First-principles data

Within HSE06 ΔSCF on r²SCAN+rVV10 geometries, a C atom (bonded to H and 3 F) of intact adsorbed CHF3 on fluorinated m-HfO2(-111) slab with 18.3 F atoms per nm² of surface (adsorbate coverage of 0.76 per nm²) (remark: its lab check passed, but had no case like this; the surface is metastable, as it has a lower form) is found to have a core-level C 1s binding energy (from the vacuum level of the adsorbate-free surface, calibrated to one measured line) of 299.01 eV.
A C atom (bonded to 3 H and N; C-N 1.49 Å) of intact adsorbed Hf(NEtMe)4 on a-SiO2 (4.1 F/nm²) (adsorbate coverage of 0.69 per nm²) was studied in PBEsol ΔSCF on r²SCAN+rVV10 geometries (remark: its lab check passed, but had no case like this; one small patch, and a learned potential made the glass; the surface is metastable, as it has a lower form), where its core-level C 1s binding energy (from the vacuum level of the adsorbate-free surface, calibrated to one measured line) equals 291.45 eV.
Within HSE06 ΔSCF on r²SCAN+rVV10 geometries, a C atom (in C4H12HfN2; bonded to 3 H and N; one of 4 alike) of the adsorbed product of the step Hf(NMe2)3* → Hf(NMe2)2* + NMe2* (earlier: Hf(NMe2)4 dissociates at its bond to NMe2) on bare (-111) surface of monoclinic ZrO2 (adsorbate coverage of 0.75 per nm²) (remark: its lab check passed, but had no case like this; the product may have lower forms) is found to have a core-level C 1s binding energy (from the vacuum level of the adsorbate-free surface, calibrated to one measured line) of 290.92 eV.
Within HSE06 ΔSCF on r²SCAN+rVV10 geometries, a C atom (in a molecule with no bond to the surface; bonded to 2 H, C and Si) of intact adsorbed (3-aminopropyl)triethoxysilane on NH2- and NH-covered beta-phase Si3N4(0001) (6.0 and 6.0 per nm², respectively) (adsorbate coverage of 0.67 per nm²) (remark: its lab check passed, but had no case like this) is found to have a core-level C 1s binding energy (from the vacuum level of the adsorbate-free surface, calibrated to one measured line) of 288.84 eV.
Within r²SCAN ΔSCF on r²SCAN+rVV10 geometries, a C atom (bonded to 2 C and O) of intact adsorbed phenol on bare Si(100) in the p(2×2) buckled-dimer reconstruction (adsorbate coverage of 0.85 per nm²) (remark: less sure, as electrons probably drifted into a level that the hole pulls down) is found to have a core-level C 1s binding energy (from the vacuum level of the adsorbate-free surface, calibrated to one measured line) of 290.78 eV.
Within RPBE ΔSCF on r²SCAN+rVV10 geometries, a C atom (in C13H17HfO; bonded to H, 2 C and Hf; one of 8 alike) of reacted Hf(MeCp)2Me(OMe) (split into C13H17HfO (on O) and CH3 (on Ru)) on Ru(0001) with one hcp-bound O atom per four top-layer Ru atoms (2×2 periodicity) (adsorbate coverage of 0.57 per nm²) (remark: its lab check passed, but had no case like this; other products may be lower; a charge-transfer final state, so the main line may lie higher) is found to have a core-level C 1s binding energy (from the Fermi level, calibrated to one measured line) of 284.60 eV.
A C atom (in C9H21O3Ti; bonded to H, O and 2 C; C-O 1.41 Å, C-C 1.52 Å; one of 2 alike) of the adsorbed product of the step O-H* + Ti(OiPr)4 → O-Ti(OiPr)3* + iPrOH on hydroxyl-covered wurtzite-type ZnO(0001) bearing 5.6 bridge-bonded OH groups per square nanometer (adsorbate coverage of 0.92 per nm²) was studied in PBEsol ΔSCF on r²SCAN+rVV10 geometries (remark: its lab check passed, but had no case like this; the slab has an unscreened polarization field; the slab's own field lowers the top's lines by roughly 0.2 eV against the substrate's; the product may have lower forms), where its core-level C 1s binding energy (from the vacuum level of the adsorbate-free surface, calibrated to one measured line) equals 289.08 eV.
Within PBEsol ΔSCF on r²SCAN+rVV10 geometries, a C atom (in C5H7O2; bonded to H and 2 C) of reacted acetylacetone (enol) (split into C5H7O2 (on La) and H (on O)) on bare hexagonal La2O3(0001) (coverage 0.83 per nm²) (remark: its lab check passed, but had no case like this; other products may be lower; a little less sure, as it converged slowly) is found to have a core-level C 1s binding energy (from the vacuum level of the adsorbate-free surface, calibrated to one measured line) of 289.08 eV.
Within PBEsol ΔSCF on r²SCAN+rVV10 geometries, a C atom (bonded to 3 H and C; 5.2 Å above the adsorbate-free surface's top heavy atom; one of 3 alike) of intact adsorbed Hf(NEtMe)4 on amorphous Al2O3 with 7.2 OH per nm² (coverage 0.45 per nm²) (remark: its lab check passed, but had no case like this; one small patch, and a learned potential made the glass; the surface is metastable, as it has a lower form; at best metastable, as a reacted form is lower) is found to have a core-level C 1s binding energy (from the vacuum level of the adsorbate-free surface, calibrated to one measured line) of 290.12 eV.